Relaxed structures from a DFT study of Co substituting for Ni at the Σ7 (321)[-111] symmetric tilt grain boundary in CsCl-type NiAl

They can include metastable forms and reference structures, such as a clean host or a free molecule. Learned potentials proposed many of the starting structures, and made any amorphous part.

A periodic cell (Al102CoNi101, net moment 1.4 μB), relaxed in r2SCAN with the first 30 atoms held:
204
Lattice="8.267 -6.1864 0 6.6136 6.1864 0 0 0 26.4882" pbc="T T T"
Ni 4.889 -1.065 0.619
Ni 9.85 -1.065 0.619
Al 2.415 -1.02 0.623
Al 7.375 -1.02 0.623
Al 12.336 -1.02 0.623
Ni 6.543 5.121 0.619
Al 7.396 -4.945 1.087
Al 4.09 1.241 1.087
Al 9.05 1.241 1.087
Ni 1.607 1.285 1.193
Ni 6.567 1.285 1.193
Ni 11.527 1.285 1.193
Al 2.444 1.019 24.663
Al 7.404 1.019 24.663
Al 12.364 1.019 24.663
Ni 3.351 -1.249 24.97
Al 5.839 -1.201 24.968
Ni 8.311 -1.249 24.97
Al 10.8 -1.201 24.968
Ni 13.272 -1.249 24.97
Al 7.493 4.985 24.968
Ni 8.145 -5.233 25.117
Ni 4.839 0.953 25.117
Ni 9.799 0.953 25.117
Ni 6.596 -3.211 26.038
Al 9.125 -3.242 26.006
Al 5.818 2.944 26.006
Al 10.779 2.944 26.006
Ni 3.29 2.975 26.038
Ni 8.25 2.975 26.038
Ni 6.432 -2.782 2.071
Ni 11.392 -2.782 2.07
Al 3.996 -2.744 2.138
Al 8.956 -2.744 2.138
Al 5.649 3.442 2.138
Ni 8.085 3.404 2.071
Al 0.767 -0.502 2.797
Ni 3.263 -0.47 2.776
Al 5.727 -0.502 2.797
Ni 8.223 -0.47 2.776
Al 10.687 -0.502 2.797
Ni 13.184 -0.469 2.775
Ni 8.144 -4.512 3.528
Ni 4.837 1.674 3.528
Ni 9.797 1.674 3.528
Al 2.369 1.673 3.557
Al 7.329 1.673 3.557
Al 12.289 1.673 3.557
Al 7.343 -2.287 4.319
Al 12.303 -2.287 4.318
Al 8.996 3.899 4.319
Ni 4.877 -2.294 4.362
Ni 9.838 -2.294 4.361
Ni 6.531 3.892 4.362
Ni 1.572 -0.081 5.072
Al 4.05 -0.08 5.091
Ni 6.533 -0.081 5.073
Al 9.01 -0.08 5.092
Ni 11.493 -0.081 5.072
Al 13.97 -0.079 5.091
Ni 6.525 -4.057 5.859
Al 9.001 -4.071 5.861
Ni 3.218 2.129 5.86
Al 5.694 2.115 5.861
Ni 8.178 2.128 5.86
Al 10.655 2.115 5.861
Ni 3.246 -1.865 6.609
Ni 8.206 -1.865 6.609
Al 5.717 -1.846 6.636
Al 10.677 -1.846 6.634
Ni 4.898 4.321 6.608
Al 7.371 4.34 6.634
Al 2.367 0.359 7.346
Al 7.327 0.358 7.347
Al 12.287 0.359 7.346
Ni 8.14 -5.839 7.398
Ni 4.833 0.348 7.398
Ni 9.793 0.347 7.4
Al 7.355 -3.62 8.147
Al 4.049 2.567 8.147
Al 9.009 2.566 8.147
Ni 4.876 -3.581 8.19
Ni 9.836 -3.581 8.191
Ni 6.53 2.606 8.19
Ni 6.609 -1.42 8.915
Ni 11.569 -1.42 8.909
Ni 8.264 4.765 8.91
Al 4.089 -1.388 8.969
Al 9.049 -1.388 8.968
Al 5.741 4.798 8.966
Al 8.963 -5.453 9.628
Al 5.658 0.738 9.628
Al 10.618 0.735 9.63
Ni 3.118 0.79 9.594
Ni 8.079 0.79 9.597
Ni 13.04 0.789 9.595
Ni 8.228 -3.153 10.412
Ni 4.918 3.037 10.414
Ni 9.88 3.034 10.412
Al 5.743 -3.05 10.487
Al 10.703 -3.047 10.488
Al 7.394 3.14 10.487
Al 2.512 -1.013 11.417
Al 7.477 -1.015 11.421
Al 12.434 -1.014 11.419
Al 7.383 -4.98 11.721
Al 4.077 1.206 11.717
Al 9.038 1.206 11.722
Ni 1.603 1.255 11.718
Ni 6.568 1.254 11.719
Ni 11.525 1.256 11.722
Ni 5.081 -0.946 11.894
Ni 10.04 -0.945 11.909
Ni 6.73 5.24 11.905
Ni 6.628 -2.972 12.797
Ni 11.593 -2.977 12.81
Al 4.099 -2.941 12.76
Al 9.061 -2.945 12.766
Al 5.755 3.241 12.766
Ni 8.281 3.216 12.797
Ni 8.326 -5.126 13.863
Al 2.534 1.009 13.857
Al 7.497 1.027 13.864
Al 12.457 1.022 13.864
Ni 5.024 1.066 13.854
Ni 9.985 1.068 13.865
Al 5.824 -1.241 14.336
Al 10.782 -1.237 14.348
Al 7.479 4.944 14.342
Ni 3.347 -1.291 14.439
Ni 8.302 -1.281 14.432
Ni 13.266 -1.287 14.435
Ni 6.789 -3.407 15.32
Co 3.452 2.78 15.31
Ni 8.44 2.779 15.322
Al 9.219 -3.438 15.388
Al 5.909 2.746 15.392
Al 10.878 2.747 15.384
Ni 1.708 0.489 16.023
Al 4.194 0.508 16.04
Ni 6.657 0.472 16.017
Al 9.149 0.505 16.041
Ni 11.617 0.48 16.024
Al 14.111 0.505 16.044
Al 2.589 -1.668 16.802
Ni 5.078 -1.668 16.773
Al 7.544 -1.67 16.8
Ni 10.038 -1.668 16.783
Al 12.508 -1.671 16.803
Ni 6.745 4.527 16.771
Al 5.876 -3.893 17.567
Ni 8.336 -3.887 17.615
Al 2.57 2.296 17.571
Ni 5.033 2.296 17.617
Al 7.53 2.291 17.568
Ni 9.997 2.3 17.609
Al 0.905 0.087 18.339
Ni 3.383 0.084 18.32
Al 5.869 0.084 18.337
Ni 8.353 0.075 18.31
Al 10.828 0.086 18.34
Ni 13.302 0.087 18.317
Al 4.22 -2.109 19.106
Ni 6.694 -2.123 19.105
Al 9.179 -2.11 19.112
Ni 11.657 -2.121 19.112
Al 5.875 4.079 19.105
Ni 8.351 4.067 19.104
Al 7.503 -4.333 19.886
Ni 9.975 -4.314 19.856
Al 4.196 1.853 19.887
Ni 6.662 1.872 19.85
Al 9.154 1.852 19.88
Ni 11.627 1.873 19.856
Al 2.587 -0.351 20.594
Al 7.547 -0.35 20.591
Ni 5.08 -0.343 20.645
Ni 10.042 -0.342 20.647
Al 12.508 -0.35 20.594
Ni 6.735 5.845 20.646
Al 5.867 -2.559 21.394
Ni 8.348 -2.596 21.439
Al 10.826 -2.559 21.396
Ni 5.039 3.593 21.439
Al 7.519 3.627 21.391
Ni 10.002 3.591 21.435
Ni 6.612 -4.758 22.16
Al 9.133 -4.791 22.215
Ni 3.306 1.427 22.16
Al 5.826 1.396 22.212
Ni 8.263 1.43 22.153
Al 10.785 1.397 22.213
Ni 1.837 -0.782 22.844
Ni 6.797 -0.78 22.844
Ni 11.756 -0.78 22.845
Al 4.258 -0.727 22.878
Al 9.217 -0.724 22.879
Al 5.912 5.46 22.879
Al 7.48 -3.127 23.731
Ni 4.995 -3.03 23.659
Ni 9.955 -3.029 23.66
Al 4.173 3.059 23.73
Al 9.133 3.058 23.729
Ni 6.649 3.158 23.658

A slab (Al102CoNi101, net moment 1.4 μB), relaxed in r2SCAN with the first 30 atoms held:
204
Lattice="8.267 -6.1864 0 6.6136 6.1864 0 0 0 38.38" pbc="T T F"
Al 2.469 1.008 17.353
Al 7.429 1.008 17.353
Al 12.389 1.008 17.353
Ni 3.372 -1.266 17.664
Ni 8.333 -1.266 17.664
Ni 13.293 -1.266 17.664
Al 5.861 -1.213 17.665
Al 10.822 -1.213 17.665
Al 7.515 4.973 17.665
Ni 8.164 -5.253 17.869
Ni 4.858 0.933 17.869
Ni 9.818 0.933 17.869
Al 9.157 -3.253 18.703
Ni 6.627 -3.219 18.742
Al 5.85 2.933 18.703
Al 10.81 2.933 18.703
Ni 3.32 2.967 18.742
Ni 8.281 2.967 18.742
Ni 4.914 -1.077 19.807
Ni 9.875 -1.077 19.807
Al 2.439 -1.022 19.806
Al 7.399 -1.022 19.806
Al 12.36 -1.022 19.806
Ni 6.568 5.109 19.807
Al 7.417 -4.951 20.29
Al 4.11 1.235 20.29
Al 9.071 1.235 20.29
Ni 1.628 1.28 20.394
Ni 6.588 1.28 20.394
Ni 11.548 1.28 20.394
Al 2.546 0.942 6.489
Al 7.506 0.932 6.485
Al 12.464 0.934 6.479
Ni 4.975 0.881 6.648
Ni 9.94 0.879 6.637
Ni 8.289 -5.301 6.65
Al 5.887 -1.262 7.106
Al 10.843 -1.262 7.131
Al 7.544 4.926 7.112
Ni 3.403 -1.183 7.309
Ni 8.359 -1.192 7.306
Ni 13.328 -1.18 7.312
Al 9.19 -3.422 7.839
Al 5.881 2.76 7.815
Al 10.837 2.76 7.814
Ni 6.725 -3.429 7.937
Ni 3.433 2.768 7.943
Ni 8.391 2.765 7.935
Ni 1.723 0.547 8.775
Al 4.209 0.536 8.791
Ni 6.679 0.548 8.771
Al 9.169 0.531 8.785
Al 14.132 0.535 8.791
Ni 11.641 0.55 8.77
Al 2.573 -1.682 9.485
Ni 5.064 -1.712 9.46
Al 7.537 -1.684 9.486
Co 10.023 -1.701 9.483
Al 12.492 -1.68 9.491
Ni 6.713 4.474 9.462
Al 5.895 -3.883 10.237
Al 2.59 2.307 10.238
Al 7.552 2.301 10.23
Ni 8.391 -3.885 10.263
Ni 5.088 2.301 10.258
Ni 10.046 2.307 10.255
Al 0.915 0.074 11.033
Ni 3.387 0.079 11.031
Al 5.87 0.072 11.028
Ni 8.351 0.074 11.029
Al 10.834 0.077 11.031
Ni 13.325 0.091 11.034
Al 4.23 -2.118 11.797
Ni 6.704 -2.134 11.775
Al 9.193 -2.119 11.799
Ni 11.669 -2.131 11.778
Al 5.887 4.069 11.797
Ni 8.363 4.052 11.769
Ni 6.703 1.857 12.529
Ni 11.653 1.866 12.545
Al 7.53 -4.331 12.561
Ni 10.001 -4.327 12.554
Al 4.224 1.85 12.553
Al 9.184 1.852 12.553
Al 2.596 -0.366 13.291
Al 7.555 -0.364 13.29
Al 12.517 -0.36 13.29
Ni 5.083 -0.343 13.335
Ni 10.044 -0.339 13.341
Ni 6.739 5.848 13.337
Al 5.886 -2.561 14.08
Ni 8.368 -2.604 14.127
Al 10.845 -2.561 14.082
Ni 5.05 3.584 14.112
Al 7.536 3.623 14.074
Ni 10.019 3.581 14.126
Ni 6.635 -4.763 14.839
Ni 3.326 1.423 14.836
Ni 8.29 1.424 14.835
Al 9.156 -4.8 14.904
Al 5.851 1.391 14.89
Al 10.81 1.39 14.899
Ni 1.854 -0.796 15.538
Ni 6.814 -0.79 15.54
Ni 11.773 -0.788 15.541
Al 4.278 -0.73 15.574
Al 9.237 -0.731 15.576
Al 5.929 5.45 15.572
Ni 5.026 -3.039 16.347
Ni 9.987 -3.039 16.348
Ni 6.678 3.148 16.343
Al 7.508 -3.148 16.429
Al 4.203 3.037 16.425
Al 9.16 3.037 16.428
Al 4.008 -2.751 21.327
Ni 6.446 -2.78 21.26
Al 8.968 -2.75 21.327
Ni 11.406 -2.78 21.26
Al 5.661 3.436 21.327
Ni 8.099 3.406 21.26
Al 0.785 -0.502 21.992
Ni 3.281 -0.479 21.967
Al 5.745 -0.502 21.992
Ni 8.241 -0.479 21.967
Al 10.705 -0.502 21.992
Ni 13.201 -0.479 21.968
Ni 8.153 -4.515 22.727
Ni 4.846 1.671 22.727
Ni 9.807 1.671 22.727
Al 2.381 1.669 22.752
Al 7.342 1.669 22.752
Al 12.302 1.669 22.752
Ni 4.89 -2.286 23.543
Al 7.353 -2.288 23.515
Ni 9.85 -2.286 23.544
Al 12.313 -2.288 23.515
Ni 6.544 3.9 23.543
Al 9.007 3.899 23.515
Ni 1.589 -0.087 24.286
Al 4.06 -0.08 24.293
Ni 6.55 -0.087 24.286
Al 9.021 -0.08 24.293
Ni 11.51 -0.087 24.286
Al 13.981 -0.08 24.293
Al 9 -4.068 25.035
Al 5.693 2.119 25.035
Al 10.653 2.119 25.035
Ni 6.523 -4.063 25.052
Ni 3.216 2.124 25.052
Ni 8.176 2.124 25.052
Ni 3.231 -1.849 25.814
Al 5.711 -1.846 25.832
Ni 8.191 -1.849 25.814
Al 10.671 -1.846 25.832
Ni 4.884 4.337 25.814
Al 7.365 4.34 25.832
Ni 8.176 -5.824 26.602
Al 2.395 0.36 26.588
Ni 4.869 0.362 26.602
Al 7.356 0.36 26.588
Ni 9.829 0.362 26.602
Al 12.316 0.36 26.588
Ni 4.845 -3.621 27.324
Al 7.336 -3.621 27.339
Ni 9.805 -3.621 27.324
Al 4.029 2.566 27.339
Ni 6.498 2.565 27.324
Al 8.989 2.566 27.339
Al 4.061 -1.401 28.136
Ni 6.553 -1.397 28.135
Al 9.021 -1.401 28.136
Ni 11.513 -1.397 28.135
Al 5.714 4.786 28.136
Ni 8.207 4.79 28.135
Al 9.004 -5.381 28.884
Ni 3.228 0.773 28.905
Al 5.697 0.805 28.884
Ni 8.188 0.773 28.905
Al 10.657 0.805 28.884
Ni 13.148 0.773 28.905
Al 5.677 -3.17 29.576
Ni 8.15 -3.156 29.598
Al 10.637 -3.17 29.576
Ni 4.843 3.031 29.598
Al 7.33 3.016 29.576
Ni 9.803 3.031 29.598
Ni 4.909 -0.939 30.438
Ni 9.869 -0.939 30.438
Ni 6.562 5.248 30.438
Al 2.398 -0.943 30.556
Al 7.359 -0.943 30.556
Al 12.319 -0.943 30.556
Ni 1.572 1.299 31.058
Ni 6.532 1.299 31.058
Ni 11.492 1.299 31.058
Al 7.364 -4.97 31.259
Al 4.058 1.217 31.259
Al 9.018 1.217 31.259
Ni 6.455 -2.83 31.722
Ni 11.415 -2.83 31.722
Ni 8.108 3.357 31.722
Al 4.021 -2.767 31.887
Al 8.981 -2.767 31.887
Al 5.674 3.42 31.886

A slab (Al102CoNi101, net moment 1.5 μB), relaxed in r2SCAN with the first 30 atoms held:
204
Lattice="8.267 -6.1864 0 6.6136 6.1864 0 0 0 38.38" pbc="T T F"
Al 2.469 1.008 17.353
Al 7.429 1.008 17.353
Al 12.389 1.008 17.353
Ni 3.372 -1.266 17.664
Ni 8.333 -1.266 17.664
Ni 13.293 -1.266 17.664
Al 5.861 -1.213 17.665
Al 10.822 -1.213 17.665
Al 7.515 4.973 17.665
Ni 8.164 -5.253 17.869
Ni 4.858 0.933 17.869
Ni 9.818 0.933 17.869
Al 9.157 -3.253 18.703
Ni 6.627 -3.219 18.742
Al 5.85 2.933 18.703
Al 10.81 2.933 18.703
Ni 3.32 2.967 18.742
Ni 8.281 2.967 18.742
Ni 4.914 -1.077 19.807
Ni 9.875 -1.077 19.807
Al 2.439 -1.022 19.806
Al 7.399 -1.022 19.806
Al 12.36 -1.022 19.806
Ni 6.568 5.109 19.807
Al 7.417 -4.951 20.29
Al 4.11 1.235 20.29
Al 9.071 1.235 20.29
Ni 1.628 1.28 20.394
Ni 6.588 1.28 20.394
Ni 11.548 1.28 20.394
Al 2.551 0.939 6.497
Al 7.508 0.935 6.485
Al 12.465 0.939 6.487
Ni 8.285 -5.303 6.642
Ni 4.989 0.88 6.643
Ni 9.94 0.881 6.648
Al 5.887 -1.264 7.106
Al 10.846 -1.26 7.115
Al 7.543 4.935 7.132
Ni 3.406 -1.182 7.31
Ni 8.364 -1.188 7.313
Ni 13.315 -1.19 7.309
Al 9.191 -3.43 7.831
Al 5.884 2.763 7.816
Al 10.842 2.764 7.818
Ni 6.741 -3.415 7.935
Ni 3.432 2.772 7.944
Ni 8.391 2.764 7.938
Al 4.207 0.542 8.791
Al 9.169 0.537 8.791
Al 14.131 0.536 8.79
Co 1.724 0.55 8.776
Ni 6.679 0.55 8.771
Ni 11.641 0.557 8.774
Al 2.572 -1.676 9.487
Ni 5.061 -1.709 9.46
Al 7.531 -1.678 9.486
Ni 10.018 -1.705 9.468
Al 12.489 -1.673 9.489
Ni 6.713 4.478 9.47
Al 5.893 -3.881 10.233
Al 2.588 2.304 10.238
Al 7.552 2.303 10.234
Ni 8.386 -3.88 10.264
Ni 5.095 2.321 10.252
Ni 10.042 2.309 10.257
Al 0.908 0.08 11.032
Ni 3.387 0.083 11.032
Al 5.87 0.08 11.028
Ni 8.346 0.079 11.031
Al 10.827 0.082 11.032
Ni 13.301 0.083 11.035
Al 4.23 -2.116 11.796
Ni 6.712 -2.138 11.765
Al 9.189 -2.114 11.802
Ni 11.661 -2.128 11.773
Al 5.88 4.075 11.803
Ni 8.357 4.05 11.777
Ni 6.692 1.872 12.543
Ni 11.651 1.87 12.545
Al 7.525 -4.331 12.558
Ni 9.997 -4.316 12.552
Al 4.22 1.86 12.553
Al 9.179 1.854 12.554
Al 2.591 -0.361 13.29
Al 7.547 -0.362 13.288
Al 12.511 -0.36 13.292
Ni 5.069 -0.333 13.321
Ni 10.038 -0.337 13.336
Ni 6.735 5.85 13.336
Al 5.883 -2.555 14.075
Ni 8.365 -2.602 14.131
Al 10.845 -2.556 14.08
Ni 5.057 3.585 14.128
Al 7.537 3.628 14.08
Ni 10.016 3.583 14.126
Ni 6.632 -4.758 14.836
Ni 3.324 1.428 14.836
Ni 8.286 1.425 14.834
Al 9.154 -4.797 14.902
Al 5.848 1.389 14.893
Al 10.809 1.391 14.898
Ni 1.854 -0.791 15.54
Ni 6.813 -0.79 15.539
Ni 11.774 -0.79 15.54
Al 4.277 -0.73 15.571
Al 9.236 -0.729 15.575
Al 5.929 5.456 15.575
Ni 5.026 -3.037 16.344
Ni 9.986 -3.038 16.347
Ni 6.679 3.147 16.347
Al 7.507 -3.148 16.429
Al 4.201 3.037 16.429
Al 9.161 3.037 16.428
Al 4.008 -2.751 21.327
Ni 6.446 -2.78 21.26
Al 8.969 -2.751 21.327
Ni 11.406 -2.78 21.26
Al 5.662 3.436 21.327
Ni 8.1 3.406 21.26
Al 0.785 -0.503 21.992
Ni 3.281 -0.479 21.967
Al 5.745 -0.502 21.992
Ni 8.242 -0.479 21.967
Al 10.706 -0.502 21.992
Ni 13.202 -0.479 21.967
Ni 8.154 -4.515 22.727
Ni 4.846 1.671 22.727
Ni 9.807 1.671 22.727
Al 2.382 1.668 22.752
Al 7.342 1.668 22.752
Al 12.302 1.668 22.752
Ni 4.891 -2.286 23.543
Al 7.354 -2.288 23.515
Ni 9.851 -2.286 23.543
Al 12.314 -2.288 23.515
Ni 6.544 3.9 23.543
Al 9.007 3.898 23.516
Ni 1.59 -0.088 24.286
Al 4.061 -0.08 24.293
Ni 6.55 -0.088 24.286
Al 9.021 -0.08 24.293
Ni 11.51 -0.088 24.286
Al 13.981 -0.08 24.293
Al 9 -4.068 25.035
Al 5.693 2.118 25.035
Al 10.654 2.118 25.035
Ni 6.523 -4.063 25.052
Ni 3.216 2.123 25.052
Ni 8.176 2.123 25.052
Ni 3.231 -1.85 25.814
Al 5.712 -1.847 25.832
Ni 8.191 -1.85 25.814
Al 10.672 -1.847 25.832
Ni 4.885 4.337 25.814
Al 7.365 4.34 25.832
Ni 8.176 -5.825 26.602
Al 2.396 0.36 26.588
Ni 4.869 0.362 26.602
Al 7.356 0.36 26.588
Ni 9.83 0.362 26.602
Al 12.316 0.36 26.588
Ni 4.846 -3.622 27.324
Al 7.336 -3.621 27.339
Ni 9.806 -3.622 27.323
Al 4.03 2.565 27.339
Ni 6.499 2.565 27.323
Al 8.99 2.565 27.339
Al 4.061 -1.402 28.136
Ni 6.554 -1.397 28.135
Al 9.022 -1.402 28.136
Ni 11.514 -1.398 28.135
Al 5.715 4.785 28.136
Ni 8.207 4.789 28.135
Al 9.004 -5.382 28.884
Ni 3.229 0.772 28.905
Al 5.698 0.804 28.884
Ni 8.189 0.772 28.905
Al 10.658 0.804 28.884
Ni 13.149 0.772 28.905
Al 5.677 -3.171 29.576
Ni 8.151 -3.157 29.598
Al 10.638 -3.171 29.576
Ni 4.844 3.03 29.598
Al 7.331 3.015 29.576
Ni 9.804 3.03 29.598
Ni 4.91 -0.94 30.438
Ni 9.87 -0.94 30.438
Ni 6.563 5.247 30.438
Al 2.399 -0.944 30.556
Al 7.36 -0.943 30.556
Al 12.32 -0.943 30.556
Ni 1.573 1.298 31.058
Ni 6.533 1.298 31.057
Ni 11.493 1.298 31.058
Al 7.365 -4.97 31.259
Al 4.059 1.216 31.259
Al 9.019 1.216 31.259
Ni 6.456 -2.831 31.721
Ni 11.416 -2.831 31.721
Ni 8.109 3.356 31.721
Al 4.022 -2.768 31.886
Al 8.982 -2.768 31.886
Al 5.675 3.419 31.886

A slab (Al102CoNi101, net moment 1.1 μB), relaxed in r2SCAN with the first 30 atoms held:
204
Lattice="8.267 -6.1864 0 6.6136 6.1864 0 0 0 38.38" pbc="T T F"
Al 2.469 1.008 17.353
Al 7.429 1.008 17.353
Al 12.389 1.008 17.353
Ni 3.372 -1.266 17.664
Ni 8.333 -1.266 17.664
Ni 13.293 -1.266 17.664
Al 5.861 -1.213 17.665
Al 10.822 -1.213 17.665
Al 7.515 4.973 17.665
Ni 8.164 -5.253 17.869
Ni 4.858 0.933 17.869
Ni 9.818 0.933 17.869
Al 9.157 -3.253 18.703
Ni 6.627 -3.219 18.742
Al 5.85 2.933 18.703
Al 10.81 2.933 18.703
Ni 3.32 2.967 18.742
Ni 8.281 2.967 18.742
Ni 4.914 -1.077 19.807
Ni 9.875 -1.077 19.807
Al 2.439 -1.022 19.806
Al 7.399 -1.022 19.806
Al 12.36 -1.022 19.806
Ni 6.568 5.109 19.807
Al 7.417 -4.951 20.29
Al 4.11 1.235 20.29
Al 9.071 1.235 20.29
Ni 1.628 1.28 20.394
Ni 6.588 1.28 20.394
Ni 11.548 1.28 20.394
Al 2.547 0.942 6.488
Al 7.508 0.942 6.488
Al 12.468 0.942 6.488
Ni 8.289 -5.304 6.647
Ni 4.982 0.882 6.647
Ni 9.942 0.882 6.647
Al 5.889 -1.258 7.115
Al 10.85 -1.258 7.114
Al 7.543 4.928 7.114
Ni 3.404 -1.18 7.312
Ni 8.364 -1.18 7.312
Ni 13.325 -1.18 7.312
Al 9.19 -3.423 7.821
Al 5.883 2.764 7.821
Al 10.844 2.764 7.821
Ni 6.741 -3.414 7.938
Ni 3.434 2.772 7.938
Ni 8.394 2.772 7.938
Al 4.209 0.54 8.792
Al 9.17 0.54 8.792
Al 14.13 0.54 8.791
Ni 1.721 0.552 8.776
Ni 6.681 0.552 8.776
Ni 11.641 0.552 8.776
Al 2.572 -1.678 9.488
Ni 5.06 -1.709 9.464
Al 7.532 -1.678 9.488
Ni 10.021 -1.709 9.464
Al 12.492 -1.678 9.488
Ni 6.714 4.477 9.463
Al 5.897 -3.881 10.235
Al 2.59 2.306 10.235
Al 7.55 2.306 10.235
Ni 8.391 -3.88 10.258
Ni 5.085 2.307 10.258
Ni 10.045 2.307 10.258
Al 0.908 0.079 11.031
Ni 3.386 0.08 11.032
Al 5.868 0.079 11.031
Ni 8.346 0.08 11.032
Al 10.828 0.079 11.031
Ni 13.306 0.08 11.032
Al 4.229 -2.115 11.799
Ni 6.705 -2.13 11.773
Al 9.189 -2.115 11.799
Ni 11.666 -2.13 11.773
Al 5.883 4.072 11.799
Ni 8.359 4.057 11.773
Ni 10 -4.317 12.544
Ni 6.693 1.87 12.544
Ni 11.653 1.87 12.544
Al 7.528 -4.331 12.554
Al 4.221 1.856 12.554
Al 9.181 1.856 12.554
Al 2.592 -0.361 13.29
Al 7.553 -0.361 13.29
Al 12.513 -0.361 13.29
Ni 5.08 -0.337 13.336
Ni 10.04 -0.337 13.335
Ni 6.734 5.849 13.336
Al 5.885 -2.558 14.078
Ni 8.365 -2.602 14.127
Al 10.845 -2.558 14.078
Ni 5.058 3.584 14.127
Al 7.538 3.628 14.078
Ni 10.018 3.584 14.127
Ni 6.634 -4.761 14.834
Ni 3.328 1.426 14.835
Ni 8.288 1.426 14.834
Al 9.157 -4.796 14.897
Al 5.85 1.39 14.897
Al 10.81 1.39 14.897
Ni 1.854 -0.791 15.54
Ni 6.815 -0.791 15.54
Ni 11.775 -0.791 15.539
Al 4.277 -0.73 15.575
Al 9.237 -0.73 15.574
Al 5.93 5.456 15.575
Ni 5.027 -3.039 16.346
Ni 9.987 -3.039 16.346
Ni 6.68 3.148 16.346
Al 7.508 -3.149 16.428
Al 4.202 3.037 16.428
Al 9.162 3.037 16.428
Al 4.007 -2.75 21.326
Ni 6.445 -2.78 21.26
Al 8.968 -2.751 21.328
Ni 11.406 -2.78 21.261
Al 5.661 3.437 21.328
Ni 8.1 3.406 21.259
Al 0.784 -0.502 21.992
Ni 3.28 -0.478 21.967
Al 5.745 -0.501 21.991
Ni 8.24 -0.479 21.967
Al 10.705 -0.502 21.992
Ni 13.201 -0.478 21.967
Ni 8.152 -4.515 22.727
Ni 4.845 1.673 22.727
Ni 9.805 1.672 22.726
Al 2.38 1.669 22.753
Al 7.34 1.67 22.751
Al 12.301 1.669 22.752
Ni 4.889 -2.284 23.541
Al 7.352 -2.287 23.516
Ni 9.849 -2.285 23.545
Al 12.313 -2.286 23.52
Ni 6.542 3.902 23.545
Al 9.005 3.9 23.515
Ni 1.586 -0.087 24.288
Al 4.058 -0.078 24.293
Ni 6.547 -0.085 24.285
Al 9.018 -0.079 24.291
Ni 11.503 -0.083 24.287
Al 13.976 -0.081 24.296
Al 8.997 -4.067 25.035
Al 5.691 2.122 25.038
Ni 8.176 2.125 25.049
Al 10.652 2.122 25.034
Ni 6.521 -4.062 25.051
Ni 3.212 2.123 25.053
Ni 3.228 -1.847 25.813
Al 5.708 -1.845 25.829
Ni 8.189 -1.848 25.818
Al 10.669 -1.846 25.833
Ni 4.878 4.339 25.829
Al 7.361 4.34 25.834
Ni 8.176 -5.824 26.603
Al 2.394 0.36 26.59
Ni 4.866 0.362 26.601
Al 7.353 0.361 26.583
Ni 9.827 0.366 26.596
Al 12.314 0.364 26.589
Ni 4.84 -3.62 27.324
Al 7.332 -3.619 27.336
Ni 9.801 -3.627 27.323
Al 4.027 2.566 27.342
Ni 6.504 2.558 27.333
Al 8.989 2.57 27.337
Al 4.056 -1.397 28.135
Ni 6.546 -1.394 28.129
Al 9.019 -1.398 28.137
Ni 11.512 -1.392 28.137
Al 5.711 4.788 28.14
Ni 8.203 4.792 28.138
Al 9.004 -5.382 28.888
Ni 3.225 0.779 28.91
Al 5.692 0.807 28.886
Ni 8.182 0.784 28.892
Al 10.654 0.805 28.89
Ni 13.157 0.787 28.908
Al 5.672 -3.166 29.573
Ni 8.146 -3.158 29.596
Al 10.632 -3.165 29.579
Ni 4.838 3.033 29.6
Al 7.327 3.018 29.58
Ni 9.801 3.037 29.597
Ni 4.911 -0.937 30.437
Co 9.851 -0.947 30.417
Ni 6.553 5.248 30.442
Al 2.393 -0.941 30.559
Al 7.364 -0.94 30.55
Al 12.302 -0.937 30.563
Ni 1.569 1.296 31.064
Ni 6.528 1.299 31.06
Ni 11.493 1.308 31.063
Al 7.364 -4.964 31.263
Al 4.056 1.211 31.267
Al 9.021 1.206 31.26
Ni 6.444 -2.827 31.718
Ni 11.425 -2.835 31.724
Ni 8.108 3.351 31.722
Al 4.014 -2.761 31.887
Al 8.99 -2.75 31.877
Al 5.671 3.417 31.89
